First-principles data

We ran PBEsol on Mn at the Ir(111)/α-Al2O3(0001) coincidence interface with Al-terminated α-Al2O3 (one solute atom per 0.77 nm², matched at 3:1 surface cells, rotated by 30°, Al2O3 strained by -1.1% and -1.1%) (remark: not checked against measurements; an idealized interface, with no sites tried inside the Al2O3; the cell's two interfaces act on each other across the thin layer) and found that its segregation energy at the preferred site with respect to the substitutional position in bulk Ir (negative = exothermic) is -0.32 eV.
We ran r2SCAN on Co dopant at the coincident-lattice interphase boundary between Ir(111) and body-centred cubic Ta(110) (substituting on the most compressed Ir site, one solute atom per 0.77 nm², matched at 6:5 surface cells, rotated by 19.5°, Ta strained by 0.8% and -1.3%) (remark: not checked against measurements; an idealized interface, with no sites tried inside the Ta) and found that its energy change on moving the solute from a substitutional site in bulk Ir to the segregation site is -0.05 eV.